{"compound": "Pd5Ag2Te", "space_group": "I4mm", "method": "LDA", "remark": "doubtful: it includes the strain energy of another functional's geometry", "heat of formation [eV per atom]": -0.09}
{"compound": "ordered Hg0.5Zn0.5Se0.5Te0.5", "space_group": "R3m, No. 160", "method": "GGA-PBEsol", "heat of formation [eV per atom]": -0.33}
{"compound": "Cu2TlAlSe4", "space_group": "I-42m, No. 121", "method": "SevenNet-0 (machine-learned potential)", "heat of formation [eV per atom]": -0.44}
{"compound": "Cu2MgSiSSe3", "space_group": "Cm, No. 8", "method": "r²SCAN", "heat of formation [eV per atom]": -0.69}